When CdZn3S2Se2 in P3m1 is calculated with DFT (PBE), the lattice constant a is 4.026 Å, the lattice constant c is 13.24 Å, the density is 4.742 g/cm³ and the mean distance to the nearest neighbour is 2.421 Å.